First-principles data

We ran SevenNet-0+D3(BJ) (machine-learned potential) on rhombohedral Ca₃In₄O₉ [#155] and found that its formation energy is -2.16 eV per atom.
When monoclinic HfSn₂S₆ [#12] is calculated with TM (remark: doubtful: it includes the strain energy of another functional's geometry), the formation energy is -0.90 eV per atom.
When tetragonal YPd₄Ga₈ [#139] is calculated with HSE06, the formation energy is -0.68 eV per atom.
When PbSnSe2 [R-3m] is calculated with r²SCAN, the formation energy is -0.54 eV per atom.